First-principles data

Mo((CH3)3CN)2(N(CH3)2)2 adsorbed on Mo(110) precovered with 3.4 C2H5 per nm², surface cell area 1.75 nm² | rev-vdW-DF2 (remark: the layer rearranges into a higher form than its reference, and a lower one may exist) | shortest bond from adsorbate Mo to surface Mo 2.66 Å | nearest surface Mo distance from adsorbate N 1.99 Å | nearest surface Mo distance from adsorbate C 2.64 Å | r_max(C–C), adsorbate-internal bonds 1.56 Å | d_max(Mo-N) within the adsorbate 2.16 Å | d_max(C-N) within the adsorbate 1.50 Å